- 4H-SiC [P63mc], Re substituting for Si (site 1 of 2), 1 in 16: GGA-PBEsol (remark: doubtful) net spin magnetisation per cell 0.128 μB, maximum atom-resolved spin moment 0.090 μB
- Fr2LaAgBr6 [Fm-3m], S substituting for Br, 1 in 18: r²SCAN net spin magnetisation per cell 1 μB, maximum atom-resolved spin moment 0.314 μB
- MgZn3S4 [I-42m], antimony dopant on a sulfur site (SbS), 1 in 16: r²SCAN (remark: doubtful) net spin magnetisation per cell 0.332 μB, maximum atom-resolved spin moment 0.091 μB
- MgZn5S3Te3 [P3m1], neutral zinc vacancy defect (VZn) (site 2 of 5), 36-atom cell: r²SCAN+D4 (remark: doubtful) net spin magnetisation per cell 0.341 μB, maximum atom-resolved spin moment 0.057 μB
- K6MnTe4 [P6_3mc], neutral antisite manganese on the tellurium sublattice (MnTe) (7-fold site), 44-atom cell: r²SCAN (remark: doubtful: the moment doesn't fit the electron count, so bands are partly filled on this k-mesh) net spin magnetisation per cell 23.5 μB, maximum atom-resolved spin moment 4.517 μB
- Hf4S5Se3 [P3m1], Sc substituting for Hf (site 2 of 4), 1 in 12: rVV10 (remark: doubtful) net spin magnetisation per cell 0.113 μB, maximum atom-resolved spin moment 0.019 μB
- GaSe, neutral antisite gallium on the selenium sublattice (GaSe) in a sheet, 36-atom cell: r²SCAN net spin magnetisation per cell 1 μB, maximum atom-resolved spin moment 0.171 μB
- In2Al5As5Sb2 [Cm], neutral Sb vacancy (site 2 of 2), 42-atom cell: r²SCAN+D4 (remark: doubtful) net spin magnetisation per cell 1 μB
- YGa2AlN4 [Pmm2], neutral gallium vacancy defect (VGa), 32-atom cell: r²SCAN+D3(BJ)-ATM net spin magnetisation per cell 3 μB, maximum atom-resolved spin moment 0.650 μB
- KCuTe [P-6m2], neutral copper vacancy defect (VCu), 24-atom cell: LDA (remark: doubtful) net spin magnetisation per cell 0.002 μB, maximum atom-resolved spin moment 0.000 μB
- scheelite HfGeO4, lanthanum dopant on a hafnium site (LaHf), 1 in 4: GGA-PBEsol net spin magnetisation per cell 1 μB, maximum atom-resolved spin moment 0.119 μB
- MnCr2O8, neutral antisite manganese on the chromium sublattice (MnCr) in a sheet, 33-atom cell: r²SCAN net spin magnetisation per cell 10 μB, maximum atom-resolved spin moment 2.600 μB
- RbKPb2I6 [R3], neutral potassium self-interstitial (K_i), 30-atom cell: r²SCAN+rVV10 (remark: doubtful) net spin magnetisation per cell 0.333 μB, maximum atom-resolved spin moment 0.044 μB
- Sc2C3N6 [R-3c], gallium dopant on a carbon site (GaC), 1 in 12: GGA-PBEsol net spin magnetisation per cell 1 μB, maximum atom-resolved spin moment 0.206 μB
- Mg2AgInS4 [I-42m], Ga substituting for Mg, 1 in 10: GGA-PBEsol (remark: doubtful: the moment doesn't fit the electron count, so bands are partly filled on this k-mesh) net spin magnetisation per cell 0.749 μB, maximum atom-resolved spin moment 0.122 μB
- zinc-blende MgSe [F-43m], Re substituting for Mg, 1 in 27: GGA-PBEsol net spin magnetisation per cell 0.987 μB, maximum atom-resolved spin moment 0.361 μB